At the HSE06-D3//r2SCAN+rVV10 level, Hf(MeCp)2Me(OMe) adsorbed on Si0.5Ge0.5(100)-(2×1), with one H on each dimer atom (coverage 0.41 per nm², intact) (remark: not checked against measurements; one random arrangement of the alloy) shows an adsorption energy (negative if bound) of -0.82 eV.